Calculated properties

According to DFT (r2SCAN), Fe2CoRh [P4/mmm, No. 123] has an absorption of a small sphere in water (400 to 700 nm) of 11 μm²/μm³ and an absorption of a small sphere in water (700 to 1350 nm) of 6.4 μm²/μm³.

According to DFT (r2SCAN), BaMn3Ge2 [P63/mmc, No. 194] has a plasma frequency of 2.87 eV, a rms Fermi velocity of 4.62 ×10⁵ m/s, a resistivity times mean free path of 29.7 ×10⁻¹⁶ Ω m², a lowest plasma frequency of 2.83 eV, a highest plasma frequency of 2.93 eV and a resistivity times mean free path along best axis of 28.5 ×10⁻¹⁶ Ω m².

According to DFT (r2SCAN), MgZrAg2 [P4/mmm, No. 123] has an electrons per atom (filled shells, Zr 4d) of 3.2, a band centre from the Fermi level (filled shells, Zr 4d) of -1.69 eV, an electrons per atom (filled shells, Ag 4d) of 9.8 and a band centre from the Fermi level (filled shells, Ag 4d) of -5.27 eV.

According to DFT (r2SCAN), YbNiAl2 [Cmcm, No. 63] has a wavelength (dip in reflectance) of 540 nm and a reflectance (dip in reflectance) of 50 %.